Simulation summary

Ca6 Ga2 Rh1 (P-62m); DFT (r2SCAN); C11: 54.1 GPa; C12: 23.4 GPa; C13: 27.3 GPa; C33: 55.5 GPa; C44: 25.3 GPa